Simulation summary

Q: What does LDA give for MgZnO$_2$ (space group Cm) (Cm-ordered, unlike-pair fraction 50%) (remark: doubtful: it includes the strain energy of another functional's geometry)?
A: The total energy minus that of the Cm configuration in which 56% of pairs are unlike is 0.969 meV/atom.

Task: estimate the PET-OMAD-S+D3(BJ) (machine-learned potential) result for GaAlN$_2$ (space group Cm) (Cm-ordered, unlike-pair fraction 50%).
Answer: total energy minus that of the Cm configuration in which 56% of pairs are unlike 1.004 meV/atom

Q: What does HSE06 give for InGaAs$_2$ (space group Cm) (Cm-ordered, unlike-pair fraction 39%) (remark: doubtful: it includes the strain energy of another functional's geometry)?
A: The total energy minus that of the Cm configuration in which 56% of pairs are unlike is 3.924 meV/atom.

Task: estimate the r²SCAN result for GaAlSb2 (space group Cm).
Answer: total energy minus that of the Cm configuration in which 56% of pairs are unlike -0.220 meV/atom